Relaxed structures from a DFT study of the reaction B-O-H* + Sn(NMe2)4 → B-O-Sn(NMe2)3* + HNMe2 (next cycle's ligand exchange; following O-H* + BCl3 → O-BCl2* + HCl and then O-BCl2* + H2O → O-BCl(OH)* + HCl and then O-BCl(OH)* + H2O → O-B(OH)2* + HCl; the grafted B is bonded to one O of the surface) on α-cristobalite SiO2(101) with 4.9 single silanols per nm²

They can include metastable forms, forms that only their symmetry keeps from distorting, and reference structures, such as a clean host or a free molecule. Many lattices were held, and may come from another functional. Learned potentials proposed many of the starting structures, and made any amorphous part.

A slab (1 B, 6 C, 34 H, 3 N, 66 O, 32 Si and 1 Sn atoms), relaxed in r2SCAN+rVV10 with the first 40 atoms held:
143
Lattice="12.8567 0 0 -2.0524 12.6918 0 0 0 27.5" pbc="T T F"
H 7.08 2.814 6
H 3.353 5.987 6
H -0.375 9.16 6
H 8.755 12.333 6
H 1.73 0.184 6.474
H 10.859 3.357 6.474
H 7.132 6.53 6.474
H 3.405 9.703 6.474
O 5.86 1.102 7.332
O 2.133 4.275 7.332
O 11.262 7.448 7.332
O 7.535 10.621 7.332
Si 6.589 2.542 7.355
Si 2.862 5.715 7.355
Si -0.866 8.888 7.355
Si 8.264 12.061 7.355
Si 2.254 0.294 7.843
O 9.266 0.518 7.774
Si 11.383 3.467 7.843
O 5.539 3.691 7.774
Si 7.656 6.64 7.843
O 1.812 6.864 7.774
Si 3.929 9.813 7.843
O 10.942 10.037 7.774
O 0 2.816 7.898
O 9.129 5.989 7.898
O 5.402 9.162 7.898
O 1.675 12.335 7.898
Si 5.232 0.017 8.345
O 2.383 1.84 8.29
Si 1.505 3.19 8.345
O 11.512 5.013 8.29
Si 10.634 6.363 8.345
O 7.785 8.186 8.29
Si 6.907 9.536 8.345
O 4.058 11.358 8.29
O 7.806 2.577 8.414
O 4.078 5.75 8.414
O 0.351 8.923 8.414
O 9.48 12.096 8.414
Si 9.111 1.723 8.845
Si 10.773 11.237 8.849
O 10.409 2.68 8.863
Si 5.378 4.891 8.855
O 6.68 5.848 8.865
Si 1.648 8.067 8.853
O 2.956 9.017 8.869
O -0.772 12.183 8.868
O 5.265 0.618 9.848
O 1.548 3.829 9.823
O 10.678 7.012 9.819
O 6.913 10.158 9.836
O 8.953 1.144 10.341
O 10.502 10.657 10.331
O 5.191 4.313 10.353
O 1.425 7.516 10.358
O 0.161 2.088 11.212
O 9.21 5.327 11.188
O 1.795 11.596 11.24
Si 4.626 0.331 11.303
Si 0.908 3.525 11.268
Si 10.008 6.734 11.253
O 5.507 8.485 11.292
Si 6.289 9.906 11.301
O -0.145 4.701 11.618
O 8.989 7.929 11.608
O 3.603 1.526 11.668
O 5.285 11.11 11.678
Si 11.045 10.811 11.845
Si 9.456 1.379 11.86
Si 5.677 4.496 11.889
Si 1.916 7.65 11.892
O -0.343 10.144 11.923
O 10.918 0.748 12.118
O 7.164 3.902 12.106
O 3.398 7.046 12.059
O 9.578 2.945 12.234
Si 8.707 4.298 12.342
O 5.774 6.058 12.295
Si 1.151 10.574 12.319
O -1.641 12.361 12.262
O 5.769 0.31 12.45
Si 12.477 1.073 12.365
O 2.071 3.547 12.388
O 11.168 6.713 12.38
Si 4.929 7.431 12.385
O 2.013 9.199 12.383
O 7.47 9.919 12.402
Si -0.384 5.832 12.75
O 8.382 0.639 12.799
Si 3.378 2.676 12.795
O 4.655 3.677 12.834
O 0.895 6.823 12.837
Si 8.77 9.036 12.772
O 10.05 10.025 12.848
Si 5.121 12.265 12.81
O -0.135 1.768 13.819
O 8.924 5.004 13.8
O 1.169 11.302 13.764
O 4.992 8.087 13.872
H 9.828 4.953 14.147
H 0.775 1.723 14.155
O 3.014 2.033 14.233
O -0.75 5.123 14.17
H 5.865 8.26 14.245
O 8.444 8.306 14.186
H 6.585 2.2 14.343
H -0.389 4.241 14.327
H 8.708 7.382 14.278
O 5.127 11.688 14.316
H 3.519 1.271 14.603
H 2.765 9.554 14.566
H 4.485 10.997 14.567
B 2.107 11.429 14.761
O 2.923 10.351 15.09
H 8.657 0.999 15.403
C 6.421 2.596 15.358
H 6.943 3.562 15.417
O 2.265 12.6 15.399
H 5.351 2.792 15.473
C 8.339 1.49 16.334
N 6.905 1.721 16.415
H 8.854 2.459 16.396
H 5.321 9.83 16.485
H 6.279 11.315 16.626
Sn 5.673 0.204 16.932
H 2.83 1.409 16.949
H 8.675 0.885 17.18
C 5.643 10.624 17.179
H 3.62 2.747 17.818
H 3.26 9.587 17.809
N 4.52 11.31 17.795
C 3.263 1.706 17.906
H 6.247 10.147 17.963
N 4.3 0.771 18.315
C 3.636 10.376 18.479
H 2.457 1.702 18.653
H 2.78 10.9 18.911
H 4.187 9.887 19.295
C 4.874 1.141 19.601
H 5.308 2.156 19.611
H 5.657 0.434 19.89
H 4.095 1.11 20.375

A slab (1 B, 6 C, 34 H, 3 N, 66 O, 32 Si and 1 Sn atoms), relaxed in r2SCAN+rVV10 with the first 40 atoms held:
143
Lattice="12.8567 0 0 -2.0524 12.6918 0 0 0 27.5" pbc="T T F"
H 7.08 2.814 6
H 3.353 5.987 6
H -0.375 9.16 6
H 8.755 12.333 6
H 1.73 0.184 6.474
H 10.859 3.357 6.474
H 7.132 6.53 6.474
H 3.405 9.703 6.474
O 5.86 1.102 7.332
O 2.133 4.275 7.332
O 11.262 7.448 7.332
O 7.535 10.621 7.332
Si 6.589 2.542 7.355
Si 2.862 5.715 7.355
Si -0.866 8.888 7.355
Si 8.264 12.061 7.355
Si 2.254 0.294 7.843
O 9.266 0.518 7.774
Si 11.383 3.467 7.843
O 5.539 3.691 7.774
Si 7.656 6.64 7.843
O 1.812 6.864 7.774
Si 3.929 9.813 7.843
O 10.942 10.037 7.774
O 0 2.816 7.898
O 9.129 5.989 7.898
O 5.402 9.162 7.898
O 1.675 12.335 7.898
Si 5.232 0.017 8.345
O 2.383 1.84 8.29
Si 1.505 3.19 8.345
O 11.512 5.013 8.29
Si 10.634 6.363 8.345
O 7.785 8.186 8.29
Si 6.907 9.536 8.345
O 4.058 11.358 8.29
O 7.806 2.577 8.414
O 4.078 5.75 8.414
O 0.351 8.923 8.414
O 9.48 12.096 8.414
Si 9.111 1.723 8.847
Si 10.772 11.236 8.849
O 10.409 2.681 8.863
Si 5.378 4.892 8.856
O 6.68 5.848 8.865
Si 1.648 8.066 8.852
O 2.955 9.017 8.869
O -0.772 12.183 8.869
O 5.266 0.617 9.849
O 1.545 3.829 9.823
O 10.679 7.012 9.819
O 6.915 10.156 9.836
O 8.959 1.146 10.344
O 10.496 10.656 10.329
O 5.191 4.316 10.355
O 1.423 7.51 10.355
O 0.17 2.081 11.219
O 9.22 5.317 11.185
O 1.8 11.591 11.238
Si 4.63 0.327 11.305
Si 0.911 3.522 11.27
Si 10.011 6.728 11.253
O 5.515 8.476 11.292
Si 6.294 9.899 11.302
O -0.147 4.692 11.625
O 8.987 7.918 11.613
O 3.606 1.519 11.677
O 5.287 11.1 11.682
Si 11.046 10.802 11.841
Si 9.462 1.373 11.865
Si 5.68 4.493 11.892
Si 1.918 7.642 11.888
O -0.342 10.132 11.904
O 10.925 0.746 12.127
O 7.169 3.901 12.103
O 3.4 7.038 12.051
O 9.579 2.939 12.245
Si 8.711 4.295 12.341
O 5.775 6.053 12.307
Si 1.15 10.563 12.307
O -1.636 12.35 12.262
Si 12.486 1.066 12.371
O 2.079 3.552 12.382
O 11.172 6.71 12.38
Si 4.929 7.426 12.385
O 2.017 9.191 12.376
O 7.475 9.912 12.404
O 5.773 0.302 12.452
O 8.389 0.628 12.801
Si 3.379 2.675 12.799
O 4.663 3.668 12.838
Si -0.382 5.829 12.753
O 0.9 6.816 12.836
Si 8.774 9.028 12.775
O 10.056 10.015 12.847
Si 5.125 12.256 12.812
O -0.118 1.752 13.827
O 8.928 5.009 13.795
O 1.156 11.284 13.755
O 4.979 8.088 13.87
H 0.8 1.729 14.146
H 9.832 4.96 14.143
O 2.998 2.042 14.234
O -0.75 5.128 14.177
H 5.848 8.275 14.246
O 8.453 8.303 14.193
H -0.378 4.254 14.345
H 8.701 7.374 14.277
O 5.13 11.679 14.319
H 6.692 2.239 14.353
H 3.496 1.283 14.62
H 2.763 9.551 14.568
H 4.479 10.997 14.572
B 2.095 11.422 14.747
O 2.912 10.351 15.09
H 8.666 0.922 15.442
C 6.526 2.638 15.367
H 7.101 3.57 15.447
O 2.245 12.601 15.371
H 5.466 2.891 15.465
C 8.353 1.406 16.378
N 6.934 1.724 16.423
H 8.925 2.338 16.484
H 6.071 11.164 16.638
H 4.989 9.759 16.676
Sn 5.605 0.301 16.914
H 2.54 0.299 17.161
H 8.623 0.756 17.214
C 5.41 10.58 17.279
N 4.383 11.417 17.875
N 4.21 1.213 18.048
C 2.848 0.727 18.118
H 2.939 9.853 18.109
H 6.016 10.127 18.076
H 2.168 1.562 18.343
C 3.452 10.643 18.682
H 0.642 12.658 18.904
H 2.695 11.295 19.127
H 5.681 2.18 19.195
C 4.655 1.813 19.291
H 4.018 2.673 19.542
H 3.996 10.156 19.504
H 4.615 1.117 20.147

A slab (1 B, 6 C, 34 H, 3 N, 66 O, 32 Si and 1 Sn atoms), relaxed in r2SCAN+rVV10 with the first 40 atoms held:
143
Lattice="12.8567 0 0 -2.0524 12.6918 0 0 0 27.5" pbc="T T F"
H 7.08 2.814 6
H 3.353 5.987 6
H -0.375 9.16 6
H 8.755 12.333 6
H 1.73 0.184 6.474
H 10.859 3.357 6.474
H 7.132 6.53 6.474
H 3.405 9.703 6.474
O 5.86 1.102 7.332
O 2.133 4.275 7.332
O 11.262 7.448 7.332
O 7.535 10.621 7.332
Si 6.589 2.542 7.355
Si 2.862 5.715 7.355
Si -0.866 8.888 7.355
Si 8.264 12.061 7.355
Si 2.254 0.294 7.843
O 9.266 0.518 7.774
Si 11.383 3.467 7.843
O 5.539 3.691 7.774
Si 7.656 6.64 7.843
O 1.812 6.864 7.774
Si 3.929 9.813 7.843
O 10.942 10.037 7.774
O 0 2.816 7.898
O 9.129 5.989 7.898
O 5.402 9.162 7.898
O 1.675 12.335 7.898
Si 5.232 0.017 8.345
O 2.383 1.84 8.29
Si 1.505 3.19 8.345
O 11.512 5.013 8.29
Si 10.634 6.363 8.345
O 7.785 8.186 8.29
Si 6.907 9.536 8.345
O 4.058 11.358 8.29
O 7.806 2.577 8.414
O 4.078 5.75 8.414
O 0.351 8.923 8.414
O 9.48 12.096 8.414
Si 9.11 1.722 8.845
Si 10.773 11.237 8.848
O 10.409 2.68 8.863
Si 5.378 4.891 8.856
O 6.68 5.849 8.864
Si 1.648 8.067 8.852
O 2.955 9.017 8.869
O -0.772 12.183 8.868
O 5.262 0.617 9.847
O 1.553 3.827 9.825
O 10.68 7.019 9.816
O 6.907 10.164 9.834
O 8.951 1.141 10.339
O 10.499 10.658 10.33
O 5.195 4.313 10.354
O 1.428 7.506 10.354
O 0.175 2.083 11.215
O 9.222 5.321 11.173
Si 10.011 6.734 11.248
Si 4.627 0.337 11.304
Si 0.918 3.523 11.272
O 5.503 8.488 11.285
Si 6.282 9.912 11.3
O 1.794 11.602 11.254
O -0.14 4.695 11.621
O 8.986 7.921 11.611
O 3.604 1.534 11.663
O 5.276 11.111 11.69
Si 11.045 10.806 11.843
Si 9.462 1.37 11.857
Si 5.685 4.497 11.889
Si 1.921 7.645 11.887
O -0.344 10.136 11.913
O 10.927 0.744 12.105
O 7.173 3.906 12.104
O 3.403 7.044 12.062
O 9.583 2.938 12.228
Si 8.718 4.296 12.328
O 5.782 6.06 12.292
Si 1.148 10.567 12.319
O -1.634 12.354 12.265
O 5.775 0.329 12.443
Si 12.484 1.068 12.363
O 2.078 3.548 12.395
O 11.174 6.713 12.374
Si 4.935 7.432 12.381
O 2.016 9.195 12.368
O 7.468 9.92 12.398
Si -0.38 5.832 12.747
O 8.404 0.617 12.801
Si 3.389 2.679 12.797
O 4.664 3.68 12.835
O 0.9 6.82 12.836
Si 8.766 9.035 12.768
O 10.049 10.02 12.845
Si 5.118 12.28 12.813
O -0.139 1.76 13.821
O 8.945 5.01 13.782
O 1.159 11.267 13.777
O 5.01 8.093 13.866
H 9.853 4.97 14.121
H 0.767 1.713 14.164
O 3.04 2.028 14.235
O -0.755 5.127 14.168
H 5.89 8.236 14.24
O 8.432 8.311 14.186
H -0.392 4.247 14.332
H 8.708 7.391 14.285
O 5.096 11.667 14.313
H 4.525 10.898 14.501
H 3.551 1.259 14.582
H 2.718 9.498 14.592
B 2.127 11.393 14.747
H 8.91 2.45 15.021
H 6.904 3.777 15.064
O 2.916 10.302 15.09
O 2.338 12.582 15.334
H 8.874 0.758 15.52
N 7.013 1.743 15.544
H 5.369 3.068 15.581
C 8.46 1.745 15.732
C 6.447 3.072 15.77
H 5.617 9.876 16.375
H 6.603 11.35 16.371
Sn 5.971 0.313 16.562
H 8.777 2.054 16.743
H 6.619 3.465 16.787
H 3.12 1.502 16.935
C 5.951 10.732 16.987
N 4.846 11.496 17.531
H 3.885 2.949 17.629
C 3.66 1.881 17.803
H 3.561 9.812 17.803
H 6.546 10.325 17.817
N 4.838 1.081 18.068
C 3.98 10.666 18.357
H 2.979 1.832 18.666
H 3.155 11.259 18.76
C 5.564 1.543 19.237
H 5.893 2.594 19.158
H 4.559 10.268 19.202
H 6.447 0.921 19.413
H 4.926 1.473 20.13

A slab (1 B, 6 C, 34 H, 3 N, 66 O, 32 Si and 1 Sn atoms), relaxed in r2SCAN+rVV10 with the first 40 atoms held:
143
Lattice="12.8567 0 0 -2.0524 12.6918 0 0 0 27.5" pbc="T T F"
H 7.08 2.814 6
H 3.353 5.987 6
H -0.375 9.16 6
H 8.755 12.333 6
H 1.73 0.184 6.474
H 10.859 3.357 6.474
H 7.132 6.53 6.474
H 3.405 9.703 6.474
O 5.86 1.102 7.332
O 2.133 4.275 7.332
O 11.262 7.448 7.332
O 7.535 10.621 7.332
Si 6.589 2.542 7.355
Si 2.862 5.715 7.355
Si -0.866 8.888 7.355
Si 8.264 12.061 7.355
Si 2.254 0.294 7.843
O 9.266 0.518 7.774
Si 11.383 3.467 7.843
O 5.539 3.691 7.774
Si 7.656 6.64 7.843
O 1.812 6.864 7.774
Si 3.929 9.813 7.843
O 10.942 10.037 7.774
O 0 2.816 7.898
O 9.129 5.989 7.898
O 5.402 9.162 7.898
O 1.675 12.335 7.898
Si 5.232 0.017 8.345
O 2.383 1.84 8.29
Si 1.505 3.19 8.345
O 11.512 5.013 8.29
Si 10.634 6.363 8.345
O 7.785 8.186 8.29
Si 6.907 9.536 8.345
O 4.058 11.358 8.29
O 7.806 2.577 8.414
O 4.078 5.75 8.414
O 0.351 8.923 8.414
O 9.48 12.096 8.414
Si 10.777 11.239 8.847
Si 9.107 1.718 8.857
O 10.408 2.676 8.866
Si 5.379 4.896 8.856
O 6.684 5.847 8.866
Si 1.647 8.067 8.852
O 2.956 9.015 8.869
O -0.772 12.19 8.868
O 5.248 0.635 9.841
O 1.545 3.83 9.824
O 10.638 6.999 9.83
O 6.993 10.141 9.828
O 10.545 10.663 10.335
O 8.93 1.145 10.359
O 5.187 4.362 10.37
O 1.397 7.516 10.351
O 0.083 2.137 11.202
Si 4.624 0.364 11.304
Si 0.87 3.553 11.258
O 9.205 5.335 11.271
Si 9.989 6.755 11.285
O 5.467 8.522 11.257
Si 6.298 9.914 11.257
O 1.79 11.631 11.265
O 5.302 11.164 11.478
O -0.156 4.751 11.598
O 3.609 1.562 11.681
O 8.976 7.957 11.651
Si 9.403 1.349 11.897
Si 5.644 4.563 11.913
Si 1.912 7.661 11.877
Si 11.063 10.862 11.852
O 3.389 7.036 12.005
O -0.33 10.199 12.009
O 10.882 0.752 12.151
O 7.113 3.94 12.157
O -1.637 12.423 12.239
O 9.486 2.913 12.288
O 5.793 0.346 12.423
Si 12.438 1.109 12.358
O 2.015 3.543 12.396
Si 8.664 4.299 12.401
O 5.746 6.116 12.36
O 11.172 6.755 12.388
Si 4.896 7.493 12.379
O 2.031 9.21 12.352
O 7.428 9.913 12.413
Si 1.19 10.594 12.354
Si -0.385 5.868 12.749
Si 5.087 12.177 12.722
Si 3.349 2.715 12.794
O 4.592 3.752 12.837
O 0.898 6.853 12.847
Si 8.777 9.096 12.796
O 10.027 10.119 12.838
O 8.367 0.547 12.85
O -0.166 1.803 13.817
O 5.006 8.171 13.85
O 1.28 11.298 13.803
O 8.848 4.96 13.877
H 4.979 9.141 13.922
O 4.926 11.238 14.017
H 0.751 1.78 14.132
O 3.016 2.082 14.246
O -0.727 5.138 14.165
H 9.758 5.108 14.171
H -0.435 4.222 14.262
O 8.67 8.455 14.277
H 8.092 7.693 14.384
H 3.53 1.323 14.601
H 5.772 3.082 14.798
H 7.18 2.013 14.87
B 2.029 11.418 14.94
H 5.084 11.548 14.994
H 2.349 9.494 15.198
C 6.617 2.771 15.425
O 2.274 12.665 15.434
H 7.276 3.639 15.555
O 2.482 10.335 15.648
H 7.345 12.009 16.029
H 8.579 0.887 16.058
N 5.301 11.908 16.487
H 6.105 9.976 16.615
C 6.589 12.608 16.55
N 6.191 2.275 16.732
H 4.458 3.53 16.841
Sn 5.67 0.337 16.889
H 4.407 10.103 17.113
C 5.376 10.599 17.148
C 5.348 3.241 17.422
H 8.981 0.074 17.583
H 5.927 4.155 17.615
H 0.827 12.342 17.838
H 5.701 10.68 18.194
H 5.018 2.845 18.387
N 2.777 12.429 18.612
C 1.34 12.501 18.79
H 3.057 0.773 19.206
H 1.012 11.711 19.479
H 4.601 12.586 19.652
C 3.523 12.648 19.836
H 5.369 0.932 20.306
H 3.271 11.87 20.571

A slab (1 B, 6 C, 34 H, 3 N, 66 O, 32 Si and 1 Sn atoms), relaxed in r2SCAN+rVV10 with the first 40 atoms held:
143
Lattice="12.8567 0 0 -2.0524 12.6918 0 0 0 27.5" pbc="T T F"
H 7.08 2.814 6
H 3.353 5.987 6
H -0.375 9.16 6
H 8.755 12.333 6
H 1.73 0.184 6.474
H 10.859 3.357 6.474
H 7.132 6.53 6.474
H 3.405 9.703 6.474
O 5.86 1.102 7.332
O 2.133 4.275 7.332
O 11.262 7.448 7.332
O 7.535 10.621 7.332
Si 6.589 2.542 7.355
Si 2.862 5.715 7.355
Si -0.866 8.888 7.355
Si 8.264 12.061 7.355
Si 2.254 0.294 7.843
O 9.266 0.518 7.774
Si 11.383 3.467 7.843
O 5.539 3.691 7.774
Si 7.656 6.64 7.843
O 1.812 6.864 7.774
Si 3.929 9.813 7.843
O 10.942 10.037 7.774
O 0 2.816 7.898
O 9.129 5.989 7.898
O 5.402 9.162 7.898
O 1.675 12.335 7.898
Si 5.232 0.017 8.345
O 2.383 1.84 8.29
Si 1.505 3.19 8.345
O 11.512 5.013 8.29
Si 10.634 6.363 8.345
O 7.785 8.186 8.29
Si 6.907 9.536 8.345
O 4.058 11.358 8.29
O 7.806 2.577 8.414
O 4.078 5.75 8.414
O 0.351 8.923 8.414
O 9.48 12.096 8.414
Si 1.646 8.065 8.85
Si 10.771 11.238 8.842
Si 9.112 1.721 8.852
O 10.41 2.681 8.864
Si 5.377 4.892 8.859
O 6.681 5.847 8.866
O 2.956 9.013 8.87
O -0.773 12.183 8.871
O 5.273 0.63 9.842
O 1.551 3.832 9.822
O 10.69 7.008 9.821
O 6.926 10.136 9.847
O 1.4 7.495 10.344
O 10.467 10.655 10.314
O 8.975 1.151 10.355
O 5.186 4.335 10.366
O 0.195 2.069 11.217
O 9.237 5.299 11.174
O 1.845 11.58 11.217
Si 4.657 0.323 11.306
Si 0.927 3.514 11.267
Si 10.023 6.711 11.251
O 5.527 8.482 11.341
Si 6.32 9.899 11.323
O -0.141 4.672 11.633
O 8.995 7.895 11.616
O 3.613 1.501 11.685
O 5.335 11.115 11.696
O -0.315 10.114 11.788
Si 11.075 10.787 11.8
Si 9.472 1.366 11.884
Si 5.675 4.5 11.905
Si 1.916 7.631 11.868
O 3.391 7 11.997
O 10.947 0.756 12.147
O 7.167 3.912 12.098
O -1.616 12.33 12.248
O 9.579 2.935 12.267
Si 8.71 4.291 12.336
O 2.028 9.176 12.349
Si 1.164 10.552 12.268
O 5.806 0.323 12.44
Si 12.514 1.049 12.364
O 2.093 3.546 12.381
O 5.755 6.054 12.353
O 11.178 6.689 12.386
Si 4.896 7.424 12.396
O 7.508 9.883 12.427
O 8.42 0.611 12.83
Si 3.391 2.661 12.798
O 4.673 3.651 12.848
Si -0.368 5.817 12.752
O 0.903 6.816 12.838
Si 8.823 9.011 12.778
O 10.107 10 12.832
Si 5.136 12.256 12.846
O 1.065 11.249 13.7
O -0.047 1.717 13.829
O 8.914 5.029 13.784
O 4.835 8.078 13.887
H 0.899 1.777 14.059
H 9.818 4.995 14.129
O 2.984 2.032 14.234
O -0.702 5.113 14.188
H 8.626 7.325 14.213
O 8.625 8.291 14.22
H 5.592 8.586 14.199
H -0.396 4.202 14.287
O 5.097 11.645 14.329
H 2.873 9.62 14.547
H 3.46 1.242 14.607
H 4.263 11.212 14.637
H -1.088 10.13 14.948
B 1.708 11.252 14.95
O 2.881 10.422 15.086
H -0.933 11.866 15.209
O 1.98 12.6 15.452
C -0.826 10.892 15.689
H 0.599 8.622 15.752
N 0.569 10.693 16.129
H -1.523 10.812 16.53
H 0.728 0.865 16.554
C 0.758 9.31 16.591
H 1.458 2.444 16.897
H 1.775 9.174 16.96
H 4.325 11.909 17.116
Sn 1.369 12.303 17.307
C 1.088 1.514 17.353
H 0.04 9.06 17.378
H 4.12 10.301 17.825
H 0.228 1.765 17.987
C 4.1 11.379 18.043
N 2.101 0.849 18.165
N 2.827 11.825 18.601
H 4.898 11.597 18.764
H 2.912 2.671 18.921
C 2.567 1.683 19.264
H 2.415 10.028 19.691
H 3.393 1.205 19.796
C 2.467 11.121 19.822
H 1.748 1.844 19.977
H 1.499 11.464 20.2
H 3.218 11.323 20.598
